Simulation summary

## rhombohedral Li2MgB4 [R-3m]
r²SCAN results
formation energy: -0.18 eV/atom